Simulation summary

## In2P2S2Te5Se (P1)
HSE06 hybrid DFT results
remark: doubtful: it includes the strain energy of another functional's geometry
energy of mixing from InPSSe3 and InPSTe3 in the P1 structure: 4.344 meV/atom